Calculated properties

With transition-state theory on RPBE//r2SCAN+rVV10, we obtain for the reaction O-Mg(C5H5)* + H2 → O-MgH* + CpH (co-reactant's ligand exchange; following O-H* + MgCp2 → O-Mg(C5H5)* + CpH; the grafted Mg is bonded to one O and one OH of the surface) on α-cristobalite SiO2(101) with 4.9 single silanols per nm² (1.63 nm² cell) (remark: r2SCAN+rVV10 missed its lab check on barriers) a log10 of the rate of crossing the barrier in s⁻¹ (from the gas at 1 Torr, per free site, 100 °C) of -11.8, a log10 of the rate of crossing the barrier in s⁻¹ (from the gas at 1 Torr, per free site, 200 °C) of -8.5, a log10 of the rate of crossing the barrier in s⁻¹ (from the gas at 1 Torr, per free site, 300 °C) of -6.4 and a log10 of the rate of crossing the barrier in s⁻¹ (from the gas at 1 Torr, per free site, 400 °C) of -4.9.